First-principles data

Formula, Symmetry, Case, Theory, Remark, Result
Ti5Pd, P4/mmm, "(110) surface, 4.1 Å film", HSE12s, -, calculated band gap 0.0 eV
B8Co4FeV, "C2/m, #12", -, PET-OMat-S (machine-learned potential), -, volume 8 Å³ per atom
Co2NiRu3, "P3m1, #156", -, DFT-LDA, -, density of states within about 0.2 eV of the Fermi level 1.000 states/eV per atom; spin polarisation near the Fermi level -29.96 %; largest spin moment on one atom 1.601 μB
FLaO3Se, "P21/m, #11", -, r2SCAN meta-GGA, -, mean electron mass 2.65 electron masses
BiPdS, "P213, #198", "substitutional iodine on the sulfur site, 1 in every 8 substituted", PET-OMat-S (machine-learned potential), -, substitution energy 0.7 eV
Al2La4Zn, "R-3m, #166", -, DFT (PBEsol), -, energy of formation -0.2 eV per atom
LaO2, "C2/m, #12", "substitutional phosphorus on the oxygen site (5-fold site), 1 in every 36 substituted", r2SCAN meta-GGA, -, net spin moment of the cell 1 μB; largest spin moment on one atom 0.144 μB
Ti3MoCo2Si3, Amm2, "(010) surface, 21.5 Å film", DFT (PBEsol), -, surface energy 2.9 J/m²
CsKSnZn, "Amm2, #38", -, DD-PBE0, -, calculated widest gap near the Fermi level 0.802 eV; calculated gap between filled and empty levels 0.802 eV
MgTiPd2, Cmmm, -, optB86b-vdW, -, density of states within about 0.4 eV of the Fermi level 0.773 states/eV per atom
Ag3Au2La4, "P-3m1, #164", "neutral silver monovacancy (11-fold site), 36-atom supercell, elemental reference states", AM05, doubtful: it includes the strain energy of another functional's geometry, defect formation energy 0.6 eV
galena (lead monosulfide), -, "substitutional tungsten on the lead site, 1 in every 16 substituted", HSE06 hybrid DFT, "doubtful: the moment doesn't fit the electron count, so bands are partly filled on this k-mesh", calculated gap between filled and empty levels 0.000 eV; net spin moment of the cell 3 μB; largest spin moment on one atom 2.197 μB
Bi9La2Sr, "P4/mmm, #123", -, DFT (PBEsol), -, density of states within about 0.4 eV of the Fermi level 0.526 states/eV per atom
AlGeScSe, "I-4m2, #119", -, TPSS, -, density of states within about 0.4 eV of the Fermi level 0.366 states/eV per atom
SrPdSi3, I4mm, "(100) surface, 4.3 Å film", DFT (PBEsol), -, density of states within about 0.2 eV of the Fermi level 0.542 states/eV per atom
Au2Nb, "P6/mmm, #191", "substitutional antimony on the niobium site, 11.1% Sb substitution", r2SCAN meta-GGA, -, lattice constant a 4.691 Å; lattice constant c 2.757 Å; mean distance from the doped site to its 14 nearest neighbours 3.032 Å; change in volume per atom 1.679 %